| formula | space group | functional | result |
|---|---|---|---|
| TcK6P4 | P6_3mc, No. 186 | r²SCAN+rVV10 | plasma frequency 0.79 eV; rms Fermi velocity 1.19 ×10⁵ m/s; resistivity times mean free path 100 ×10⁻¹⁶ Ω m²; lowest plasma frequency 0.57 eV; highest plasma frequency 1.11 eV; resistivity times mean free path along best axis 50.1 ×10⁻¹⁶ Ω m² |
| VTa3Ba4O12 | Im-3m, No. 229 | r²SCAN+U | plasma frequency 2.11 eV; rms Fermi velocity 4.05 ×10⁵ m/s; resistivity times mean free path 45.3 ×10⁻¹⁶ Ω m²; spin polarisation of current -100 % |
| LaPd2Si2 | I4/mmm | r2SCAN meta-GGA | plasma frequency 5.24 eV; rms Fermi velocity 6.55 ×10⁵ m/s; resistivity times mean free path 12.1 ×10⁻¹⁶ Ω m²; lowest plasma frequency 4.59 eV; highest plasma frequency 6.34 eV; resistivity times mean free path along best axis 8.61 ×10⁻¹⁶ Ω m² |
| Ba2SrPd2 | P4/mbm | r2SCAN meta-GGA | plasma frequency 1.44 eV; rms Fermi velocity 3.09 ×10⁵ m/s; resistivity times mean free path 76.7 ×10⁻¹⁶ Ω m²; lowest plasma frequency 1.29 eV; highest plasma frequency 1.51 eV; resistivity times mean free path along best axis 70.8 ×10⁻¹⁶ Ω m² |